Computed values

ScIn2AlN4 (P2/m), neutral Sc-on-In antisite (site 1 of 2), 32-atom cell by B1WC => calculated largest energy gap near the Fermi level 2.427 eV, calculated energy separation between the highest filled and lowest empty states 2.427 eV
orthorhombic AlTa3 (Cmcm), (001) face, 9.3 Å thick film by GGA-PBEsol => surface energy per unit area 2.44 J m⁻²
monoclinic SnK2RbSb3 (Cm), (010) face, 4.3 Å thick film by GGA-PBEsol => E_vac − E_CBM 2.87 eV
tetragonal ZnAu3Y4 (P4/mmm), Zn-site Ni, substituted fraction x = 1/4 by SevenNet-l3i5 (machine-learned potential) => substitution energy E_sub 0.29 eV
tetragonal Zn2Rh2Ba (I4/mmm), Ba-site La, substituted fraction x = 1/5 by HSE03 => electronic DOS in a window of about ±0.4 eV centered on the Fermi energy 0.249 states/eV per atom
cubic CoCr2Ge (F-43m), Ge-site In, substituted fraction x = 1/8 by GGA-PBEsol (remark: doubtful) => cell length a 5.734 Å, avg. dopant–NN distance (8 neighbors) 2.560 Å, atomic volume change ΔΩ/Ω_0 2.093 %
orthorhombic Zn2PdMg5 (Fmmm) by GGA-PBEsol => electronic DOS in a window of about ±0.4 eV centered on the Fermi energy 0.325 states/eV per atom
tetragonal PtRh4 (I4/m), (001) face, 7.6 Å thick film by r²SCAN => electronic DOS in a window of about ±0.2 eV centered on the Fermi energy 1.767 states/eV per atom
Ba2IrO6 (Fm-3m), neutral Ba vacancy, 72-atom cell, from the pure elements by PET-OMAD-S (machine-learned potential) => defect formation enthalpy ΔH_f 8.27 eV
trigonal Ag2RhMg6 (P-3m1) by PET-MAD-S 1.6 (machine-learned potential) => V/N 18.2 Å^3/atom
PdNi2Sn (P4/mmm) by r2SCAN+rVV10 => electronic DOS in a window of about ±0.4 eV centered on the Fermi energy 0.702 states/eV per atom
tetragonal AuPdSrSi2 (I-4m2), Si-site In, substituted fraction x = 1/10 by GGA-PBEsol => electronic DOS in a window of about ±0.4 eV centered on the Fermi energy 0.425 states/eV per atom
monoclinic TiZr3N (C2/m) by PET-OMat-S (machine-learned potential) => V/N 18.4 Å^3/atom
tetragonal Ni3Pt (I4/mmm), (100) face, 9.0 Å thick film by SevenNet-l3i5 (machine-learned potential) => surface energy per unit area 2.24 J m⁻²
tetragonal CoSrNa2O4 (I-4), (100) face, 14.2 Å thick film by r2SCAN+rVV10 => E_vac − E_CBM 4.90 eV
monoclinic Ta2ZrMgO8 (P2), neutral Mg antisite on the Ta site (site 2 of 2), pure-element reservoirs, 24-atom supercell by GGA-PBEsol => defect formation enthalpy ΔH_f 8.88 eV